1. MnFe2Ni2 in R-3m, No. 166, Ru at the Fe position, site fraction 1/14: HSE06 density of states within about 0.4 eV of the Fermi energy 0.283 states/eV per atom, spin polarisation near the Fermi level -11.08 %, maximum spin magnetic moment on a single atom 4.009 μB
2. V2MoAl in P4_2/mmc, No. 131, W at the Mo position, dopant: W, 25%: HSE06 density of states within about 0.4 eV of the Fermi energy 0.687 states/eV per atom
3. Cu2GeSTe2 in Cm, No. 8: PBEsol density of states within about 0.4 eV of the Fermi energy 0.298 states/eV per atom
4. Pt9NiSi5 in I-4m2, neutral Si vacancy (site 1 of 3), 30-atom cell: HSE06 density of states within about 0.4 eV of the Fermi energy 0.235 states/eV per atom
5. Cr2Pd9Zn in P4/mmm, Mo substituting for Cr, 1 in 8: PBEsol (remark: not the ground state) density of states within about 0.4 eV of the Fermi energy 1.085 states/eV per atom, spin polarisation near the Fermi level 38.24 %, maximum spin magnetic moment on a single atom 2.827 μB
6. RuIr3 in Pm-3m, Co substituting for Ir, 1 in 24: r²SCAN density of states within about 0.4 eV of the Fermi energy 0.862 states/eV per atom, spin polarisation near the Fermi level -1.62 %, total spin magnetic moment of the cell 2.355 μB, maximum spin magnetic moment on a single atom 1.930 μB
7. CoPtGe4 in R-3m, No. 166, Ni at the Pt position, site fraction 1/4: LDA density of states within about 0.4 eV of the Fermi energy 0.359 states/eV per atom
8. Ba3Hf2VO9 in P-3m1, neutral V-on-Hf antisite, 30-atom cell: r²SCAN (remark: doubtful: the run may have ended in a false, metastable or unconverged electronic or spin state) density of states within about 0.4 eV of the Fermi energy 0.219 states/eV per atom, spin polarisation near the Fermi level 99.86 %, maximum spin magnetic moment on a single atom 1.044 μB
9. V11Fe in C2/m, neutral V vacancy (site 1 of 5), 24-atom cell: HSE06 density of states within about 0.4 eV of the Fermi energy 0.952 states/eV per atom
10. 2H-TaS2 in P6_3/mmc, No. 194, Bi at the Ta position, dopant: Bi, 12.5%: rVV10 (remark: doubtful: the cells may differ in a second way, such as a distortion that only some of them made, so their differences needn't come from the stated change) density of states within about 0.4 eV of the Fermi energy 0.532 states/eV per atom
11. Ag5Au3Al6 in Amm2: PBEsol density of states within about 0.4 eV of the Fermi energy 0.228 states/eV per atom
12. rhombohedral perovskite LaCuO3, Hf at the Cu position, site fraction 1/8: r²SCAN density of states within about 0.4 eV of the Fermi energy 0.250 states/eV per atom